First-principles data

DFT-LDA predicts that the (11-20) surface of wurtzite MgTe (P63mc) (11.4 Å film) (remark: doubtful: it includes the strain energy of another functional's geometry) has a surface energy σ of 0.39 J/m2.

PET-OMat-S+D3(BJ) (machine-learned potential) gives Ge at the Al position in InAl3As4 (#215) (1 out of 12) a ΔE_sub of 1.27 eV.

PBE0 predicts that 6H-zinc(II) sulfide has a calculated largest gap near E_F of 4.212 eV and a calculated HOMO-LUMO energy gap ΔE_HL of 4.212 eV. In the lab, it shows a band gap of 3.84 eV (6H).

PBE+D3 gives As at the S position (next to 4 Cd and 2 Sn) in Cd3SnS4 (#65) (25% As doping) (remark: doubtful: the average over energy may be far from the value at the Fermi level itself, and can even change the other way) a near-Fermi-level density of states (DOS, window half-width ≈ 0.4 eV) of 0.181 states/eV per atom.

DFT (PBEsol) predicts that a (10-10) slab of TaN (tantalum mononitride) (#189) (16.4 Å thick) has a surface energy σ of 2.98 J/m2.

HSE06+D3(BJ) predicts that the (110) surface of rock-salt LiCl (Fm-3m) (10.7 Å film) has an ionisation energy of 7.69 eV.

DFT (PBE) gives Fe2Te3S (#6) (remark: doubtful: it includes the strain energy of another functional's geometry) a ΔH_mix relative to FeTe2 (Pnnm) and FeS2 (Pnnm) of 86.40 meV per atom.

DFT (PBE) gives Ag at the Mg position in ilmenite-type magnesium metagermanate (#148) (1 out of 8) a net spin magnetic moment per cell of 1 μ_B and a maximum atom-resolved spin moment of 0.402 μ_B.

TPSS predicts that C at the N position in RbWN2F (#123) (25% C doping) has a near-Fermi-level density of states (DOS, window half-width ≈ 0.4 eV) of 0.309 states/eV per atom.

r2SCAN meta-GGA predicts that SrCa2Ga3Ge3H3 (#146) has a hole effective mass m_h* harmonically averaged over directions of 0.276 m_e, a maximum phonon frequency at Γ (simulation cell) of 1237 1/cm and a ΔH_mix relative to CaGaGeH (P3m1) and SrGaGeH (P3m1) of 1.981 meV per atom.

DFT (PBEsol) predicts that the Ge3C (11-20) surface (#156) (5.4 Å thick) has a near-Fermi-level density of states (DOS, window half-width ≈ 0.2 eV) of 0.266 states/eV per atom.

LAK gives BaSrPb6 (#225) (remark: doubtful: it includes the strain energy of another functional's geometry) a heat of formation of -0.36 eV atom⁻¹.

DFT (PBE) gives SnGe3Si2N8 (#6) a cell length a of 8.042 Å, a lattice parameter b of 3.109 Å and a c-axis lattice parameter of 8.153 Å.

DFT (PBEsol) predicts that Cr at the Nb position (site 2 of 2) in HfNb3C4 (#166) (1 out of 12) has a ΔE_sub of 2.17 eV.

PET-OMat-S (machine-learned potential) gives the (11-20) surface of SrPtAs (P63/mmc) (8.6 Å film) a surface energy σ of 0.81 J/m2.

DFT (PBEsol) predicts that Al at the Si position (site 2 of 5) in SnSi5C6 (#156) (1 out of 20) has a cell length a of 3.165 Å, a c-axis lattice parameter of 15.66 Å, an average distance from the dopant site to its 4 nearest neighbors of 2.000 Å and a ΔV/V (per-atom volumes) of 0.514 %.

DFT (PBE) gives a neutral O vacancy (next to 2 Hf) in HfZrO4 (HZO) (#115) (relative to the pure elements, supercell of 24 atoms) (remark: doubtful: it includes the strain energy of another functional's geometry) an energy of formation of 5.96 eV.

r2SCAN meta-GGA gives a neutral monovacancy (site 2 of 2) in C (carbon) (#166) (36-site supercell) (remark: doubtful) a net spin magnetic moment per cell of 2 μ_B.

BLYP gives the Na3ClI2 (11-20) surface (#164) (8.8 Å thick) a calculated energy band gap of 3.55 eV.

DFT (PBEsol) predicts that the NbWC2 (110) surface (#123) (8.8 Å thick) has an electron work function of 4.01 eV.

DFT (PBEsol) predicts that a neutral Ga vacancy (site 1 of 4) in InGa2As3 (#1) (relative to the pure elements, supercell of 24 atoms) (remark: doubtful) has an energy of formation of 3.00 eV.

HSE03 gives the (11-20) surface of Al5P3As2 (R3m) (4.0 Å film) a calculated energy band gap of 2.66 eV.

r2SCAN meta-GGA predicts that Zr2TiSi3O12 (#3) has an average electron effective mass of 2.40 m_e.

DFT (PBE) predicts that the (11-20) surface of Fe2SeTe (P-6m2) (3.9 Å film) has an electron work function of 4.15 eV.

PBE+D3 predicts that a sheet of In2TeSe (Cm) (1 layer) (remark: doubtful) has an ionisation energy of 5.61 eV.

vdW-DF-cx predicts that the TiMoSi2 (010) surface (#11) (9.9 Å thick) has an electron work function of 4.63 eV.

DFT (PBEsol) gives the (001) surface of Cd2P3I (C2/c) (3.7 Å film) a conduction band minimum below the vacuum level of 3.69 eV.

PET-OMat-S (machine-learned potential) predicts that LiAgTaNbTe6 (#8) has a heat of formation of -0.37 eV atom⁻¹.

r2SCAN meta-GGA gives Ti at the Nb position in Hf2Ta3NbN6 (#187) (1 out of 4) a near-Fermi-level density of states (DOS, window half-width ≈ 0.4 eV) of 0.268 states/eV per atom.

MACE-MPA-0+D3(BJ) (machine-learned potential) gives HfGe2TiO8 (I-4) a polycrystalline shear modulus in the Voigt-Reuss-Hill approximation of 81.37 GPa, a polycrystalline Young's modulus (Hill) of 216.7 GPa, a C11 of 422.4 GPa, a C12 of 157.2 GPa, a C13 of 133.4 GPa and a C33 of 280.7 GPa.

PBE+D3(BJ) gives the MgSiSb2 (010) surface (#33) (9.0 Å thick) a surface energy σ of 0.56 J/m2.

DFT (PBEsol) predicts that the Ni2GeSi (010) surface (#11) (6.8 Å thick) has an electron work function of 4.70 eV.